{"compound": "OH-terminated amorphous SiO₂ (4.1 OH nm⁻²)", "system": "band of the antisymmetric C-H stretch of CH3 bonded to O (the lower in wavenumber of 2 such; one mode per cell) at the reacting site after the step O-H* + O-Hf(OMe)3* → (O)2Hf(OMe)2* + MeOH (earlier: Hf(OMe)4 monomer binds at O-H and loses OMe as MeOH), A_cell = 1.5 nm²", "method": "r2SCAN+rVV10", "remark": "such values missed their lab check in r2SCAN+rVV10; one small patch, and a learned potential made the glass; the product may have lower forms", "harmonic vibrational wavenumber ν̃ [cm-1]": 3002, "band position with Morse anharmonic correction [cm-1]": 2870, "vibrational wavenumber in the harmonic approximation with hydrogen exchanged for deuterium [cm-1]": 2226}